First-principles data

DFT-r2SCAN predicts that Sc3CuZn2CdSi2 [No. 38] has a formation energy of -0.57 eV atom⁻¹.
DFT-r2SCAN predicts that intermetallic Y2Pt4AgAl3 [No. 115] has a formation energy of -1.06 eV atom⁻¹.
DFT-r2SCAN predicts that Sc4RuZn [P4/mmm] has a formation energy of -0.38 eV atom⁻¹.
DFT-r2SCAN predicts that ordered In0.75Ga0.25As0.25Sb0.75 [No. 160] has a formation energy of -0.25 eV atom⁻¹.
PET-OMat-S (machine-learned potential) gives intermetallic Ni3Cd4 [No. 139] a formation energy of 0.05 eV atom⁻¹.
DFT-PBEsol gives intermetallic Ti3RhIr8 [No. 10] a formation energy of -0.72 eV atom⁻¹.
SevenNet-0 (machine-learned potential) gives a 2D form of Fe2Ga2S5 (iron gallium sulfide) [No. 164] (1 ML) (remark: not the ground state; doubtful: it includes the strain energy of another functional's geometry) a formation energy of -0.44 eV atom⁻¹.
DFT-PBEsol predicts that Sr3In2As4 (strontium indium arsenide) [No. 12] has a formation energy of -0.80 eV atom⁻¹.
DFT-r2SCAN gives Ca2Al3Se6 (calcium aluminum selenide) [No. 12] a formation energy of -1.27 eV atom⁻¹.
DFT-PBEsol predicts that CaLa2Pt2PdSn3 [Amm2] has a formation energy of -1.01 eV atom⁻¹.
rev-vdW-DF2 predicts that InAl4GaSe5S [No. 8] has a formation energy of -0.71 eV atom⁻¹.
DFT-PBEsol gives ordered HgSi0.5Ge0.5O3 [No. 148] a formation energy of -1.33 eV atom⁻¹.
DFT-HSE06 gives YCu3P2 [C2/m] (remark: doubtful: it includes the strain energy of another functional's geometry) a formation energy of -0.65 eV atom⁻¹.
DFT-PBEsol predicts that intermetallic NiAu8 [No. 139] has a formation energy of 0.03 eV atom⁻¹.
DFT-PBEsol gives intermetallic Sr2Cu4Ga3Sn [No. 115] a formation energy of -0.31 eV atom⁻¹.
DFT-r2SCAN gives YScCu2O4 (yttrium scandium copper oxide) [No. 164] a formation energy of -2.56 eV atom⁻¹.
DFT-r2SCAN predicts that Sr4SbBr5 [No. 12] has a formation energy of -2.23 eV atom⁻¹.
HSE06+D3(BJ) gives a 2D form of ordered PdTeSe0.5S0.5 [No. 156] (1 ML) (remark: doubtful: it includes the strain energy of another functional's geometry) a formation energy of -0.19 eV atom⁻¹.
DFT-HSE06 predicts that Mg3Y3PtSi2 (magnesium yttrium platinum silicide) [No. 189] (remark: doubtful: it includes the strain energy of another functional's geometry) has a formation energy of -0.88 eV atom⁻¹.
optB88-vdW gives Pb3Sn2SeTe4 [No. 139] (remark: doubtful: it includes the strain energy of another functional's geometry) a formation energy of -0.43 eV atom⁻¹.
vdW-DF3-opt1 gives intermetallic YScPd2Ga2 [No. 164] (remark: doubtful: it includes the strain energy of another functional's geometry) a formation energy of -0.90 eV atom⁻¹.
PET-OMat-S+D3(BJ) (machine-learned potential) predicts that a 2D form of As2Se3 (arsenic selenide) [No. 12] (1 ML) has a formation energy of -0.02 eV atom⁻¹.
r2SCAN+SOC predicts that intermetallic Au4CuGa2 [No. 55] (remark: doubtful: it includes the strain energy of another functional's geometry) has a formation energy of -0.11 eV atom⁻¹.
DFT-r2SCAN gives intermetallic Y4PdNi [No. 15] a formation energy of -0.40 eV atom⁻¹.
DFT-r2SCAN gives a sheet of Nb3WTe8 a formation energy of -0.39 eV atom⁻¹.
DFT-r2SCAN gives CsCu2Cl2I [No. 11] a formation energy of -1.10 eV atom⁻¹.
r2SCAN+rVV10 gives NbFeGe [Pnma] a formation energy of -0.25 eV atom⁻¹.
PET-OMat-S (machine-learned potential) gives ordered Ga0.2Al0.8P0.8As0.2 [No. 44] a formation energy of -0.56 eV atom⁻¹.
MS-B86bl predicts that ordered Cd0.5Zn0.5S [No. 115] (remark: doubtful: it includes the strain energy of another functional's geometry) has a formation energy of -0.62 eV atom⁻¹.
DFT-r2SCAN predicts that BaAg2GeSe4 [No. 121] has a formation energy of -0.85 eV atom⁻¹.
PET-MAD-S 1.6 (machine-learned potential) predicts that K2AlF6 [P-3m1] has a formation energy of -3.11 eV atom⁻¹.
DFT-PBEsol predicts that intermetallic Y3NiGa3Sn2 [No. 189] has a formation energy of -0.68 eV atom⁻¹.